{"formula": "In3GaTe2SeS", "case": "sheet", "xc": "PBE", "mean in-plane stiffness (2D Young's modulus) [N/m]": 45.70, "mixing energy relative to isostructural In4Te2SeS and Ga4Te2SeS sheets [meV per atom]": 5.860}
{"formula": "Al3In2GaSe6", "case": "freestanding sheet", "xc": "PBEsol", "remark": "doubtful: it includes the strain energy of another functional's geometry", "formation enthalpy [eV atom⁻¹]": -0.59}
{"formula": "strontianite (SrCO3)", "sg": "Pnma", "case": "(001) surface, 12.7 Å film", "xc": "PBE", "surface energy σ [J/m^2]": 0.56}
{"formula": "InAl2P3 (100)", "sg": "#44", "case": "5.9 Å thin film", "xc": "PET-MAD-S 1.6 (machine-learned potential)", "surface energy σ [J/m^2]": 0.94}
{"formula": "In3Ga2AlN6", "sg": "#156", "xc": "PET-OMat-S (machine-learned potential)", "Voigt–Reuss–Hill shear modulus [GPa]": 74.31, "Young's modulus (Voigt–Reuss–Hill average) [GPa]": 189.5, "C11 [GPa]": 240.9, "C12 [GPa]": 90.82, "C13 [GPa]": 78.19, "C33 [GPa]": 290.7}
{"formula": "InScO3 (001)", "sg": "#12", "case": "19.7 Å thin film", "xc": "PBE", "ionization energy [eV]": 6.46}
{"formula": "rutile TiO2 (100)", "case": "4.6 Å thin film", "xc": "PET-OMat-S (machine-learned potential)", "surface energy σ [J/m^2]": 0.55, "experiment": "TiO2 (rutile, P42/mnm): mean surface energy = 2.2 J/m² (surface enthalpy)"}
{"formula": "Pt2Mo-type VNi2 (110)", "sg": "#71", "case": "10.2 Å thin film", "xc": "optB86b-vdW", "density of states within about 0.2 eV of the Fermi energy [states/eV per atom]": 0.918}